Fe$_2$Si$_4$O$_{11}$ in P$\bar{1}$
functional: r2SCAN+U+rVV10
largest site-resolved magnetic moment: 3.66 Bohr magnetons
μ$_{0M}$: 0.00 T
energy advantage of parallel spin alignment over the best alternative arrangement: -207 meV per magnetic atom

Co$_3$NiSn$_2$ in P$\bar{3}$
functional: r²SCAN
remark: the magnetic order is undecided
largest site-resolved magnetic moment: 1.96 Bohr magnetons
μ$_{0M}$: 0.69 T
Fermi-level spin polarization magnitude: 37 %
energy advantage of parallel spin alignment over the best alternative arrangement: 0.0 meV per magnetic atom

Co$_4$Pd$_6$Pt$_4$Be in I4/mmm
functional: PBEsol
remark: the magnetic order is undecided
largest site-resolved magnetic moment: 1.89 Bohr magnetons
μ$_{0M}$: 0.54 T
Fermi-level spin polarization magnitude: 37 %
energy advantage of parallel spin alignment over the best alternative arrangement: 1 meV per magnetic atom

Co$_3$Ni$_4$Pt in P4/mmm
functional: r²SCAN
largest site-resolved magnetic moment: 2.14 Bohr magnetons
μ$_{0M}$: 1.20 T
Fermi-level spin polarization magnitude: 64 %
energy advantage of parallel spin alignment over the best alternative arrangement: 68 meV per magnetic atom

CoSbO3 in P4/nmm
functional: r2SCAN+U+rVV10
largest site-resolved magnetic moment: 2.85 Bohr magnetons
μ$_{0M}$: 0.00 T

CoBe3O in P-4m2
functional: r²SCAN
largest site-resolved magnetic moment: 1.65 Bohr magnetons
μ$_{0M}$: 0.00 T
Fermi-level spin polarization magnitude: 0.00 %
energy advantage of parallel spin alignment over the best alternative arrangement: -32.3 meV per magnetic atom

Sr$_3$Sc$_3$Sb$_4$ in C2/m
functional: r²SCAN
remark: the magnetic order is undecided
largest site-resolved magnetic moment: 0.57 Bohr magnetons
μ$_{0M}$: 0.04 T
Fermi-level spin polarization magnitude: 87 %
energy advantage of parallel spin alignment over the best alternative arrangement: 0.0 meV per magnetic atom

Fr$_4$MnCl$_6$ in R$\bar{3}$c
functional: r2SCAN+U
remark: the magnetic order is undecided
largest site-resolved magnetic moment: 4.55 Bohr magnetons
μ$_{0M}$: 0.14 T
energy advantage of parallel spin alignment over the best alternative arrangement: 0.0 meV per magnetic atom

Ni$_2$O(PO$_4$) in I4$_1$/amd
functional: r2SCAN+U
largest site-resolved magnetic moment: 1.47 Bohr magnetons
μ$_{0M}$: 0.42 T
Fermi-level spin polarization magnitude: 100 %
energy advantage of parallel spin alignment over the best alternative arrangement: 6 meV per magnetic atom

cubic SrVO$_3$ in Pm$\bar{3}$m
functional: r2SCAN+rVV10
remark: the magnetic order is undecided
largest site-resolved magnetic moment: 0.82 Bohr magnetons
μ$_{0M}$: 0.21 T
Fermi-level spin polarization magnitude: 98 %
energy advantage of parallel spin alignment over the best alternative arrangement: 2 meV per magnetic atom

Mn$_4$Ni$_2$Cu$_2$N in I4/mmm
functional: r²SCAN
largest site-resolved magnetic moment: 3.30 Bohr magnetons
μ$_{0M}$: 0.06 T
Fermi-level spin polarization magnitude: 3 %
energy advantage of parallel spin alignment over the best alternative arrangement: -72 meV per magnetic atom

Ni$_6$FeO$_7$ in C2/c
functional: r2SCAN+U
largest site-resolved magnetic moment: 3.42 Bohr magnetons
μ$_{0M}$: 0.00 T
energy advantage of parallel spin alignment over the best alternative arrangement: -96 meV per magnetic atom

LaMn4Al8 in I4/mmm
functional: r²SCAN
largest site-resolved magnetic moment: 2.96 Bohr magnetons
μ$_{0M}$: 0.00 T
Fermi-level spin polarization magnitude: 0.00 %
energy advantage of parallel spin alignment over the best alternative arrangement: -9 meV per magnetic atom

Cu$_{11}$O$_5$ in P$\bar{1}$
functional: r²SCAN
largest site-resolved magnetic moment: 0.57 Bohr magnetons
μ$_{0M}$: 0.01 T
Fermi-level spin polarization magnitude: 28 %
energy advantage of parallel spin alignment over the best alternative arrangement: -29.5 meV per magnetic atom

La16Ti11ReO48 in R-3
functional: r2SCAN+U
largest site-resolved magnetic moment: 1.32 Bohr magnetons
μ$_{0M}$: 0.00 T
energy advantage of parallel spin alignment over the best alternative arrangement: -26 meV per magnetic atom

Y$_3$ScSi$_3$ in Cc
functional: r²SCAN
remark: the magnetic order is undecided
largest site-resolved magnetic moment: 0.27 Bohr magnetons
μ$_{0M}$: 0.08 T
Fermi-level spin polarization magnitude: 33 %

MnScO$_3$ in P$\bar{1}$
functional: r2SCAN+U
largest site-resolved magnetic moment: 3.31 Bohr magnetons
μ$_{0M}$: 0.00 T
energy advantage of parallel spin alignment over the best alternative arrangement: -15.4 meV per magnetic atom
experiment: MnScO3 (hexagonal, P63cm): ordered moment = 4 μB (for Mn, 4.2 K, approximate)

Cu2Mo3TeS4 in P6/mmm
functional: r²SCAN
remark: the magnetic order is undecided
largest site-resolved magnetic moment: 1.44 Bohr magnetons
μ$_{0M}$: 0.07 T
Fermi-level spin polarization magnitude: 16 %
energy advantage of parallel spin alignment over the best alternative arrangement: -37.5 meV per magnetic atom

Lu$_{12}$VMo$_4$ReFe$_{18}$ in P$\bar{3}$m1
functional: r²SCAN
largest site-resolved magnetic moment: 2.50 Bohr magnetons
μ$_{0M}$: 0.00 T
Fermi-level spin polarization magnitude: 0.00 %

VMo$_2$Cr in P4/nmm
functional: r²SCAN
largest site-resolved magnetic moment: 2.41 Bohr magnetons
μ$_{0M}$: 0.00 T
Fermi-level spin polarization magnitude: 0.00 %
energy advantage of parallel spin alignment over the best alternative arrangement: -126 meV per magnetic atom

SrCoSc$_2$S$_6$ in Cm
functional: r²SCAN
remark: the magnetic order is undecided
largest site-resolved magnetic moment: 1.01 Bohr magnetons
μ$_{0M}$: 0.00 T
Fermi-level spin polarization magnitude: 0.00 %
energy advantage of parallel spin alignment over the best alternative arrangement: -2 meV per magnetic atom

Ni4Mo11N16 in P3m1
functional: r²SCAN
remark: the magnetic order is undecided
largest site-resolved magnetic moment: 1.30 Bohr magnetons
μ$_{0M}$: 0.09 T
Fermi-level spin polarization magnitude: 14 %
energy advantage of parallel spin alignment over the best alternative arrangement: -38 meV per magnetic atom

ScNbFe$_3$Al in R3m
functional: r²SCAN
largest site-resolved magnetic moment: 2.36 Bohr magnetons
μ$_{0M}$: 0.00 T
Fermi-level spin polarization magnitude: 0.00 %

orthorhombic CrB
functional: r²SCAN
largest site-resolved magnetic moment: 0.59 Bohr magnetons
μ$_{0M}$: 0.00 T
Fermi-level spin polarization magnitude: 0.00 %
energy advantage of parallel spin alignment over the best alternative arrangement: -7.7 meV per magnetic atom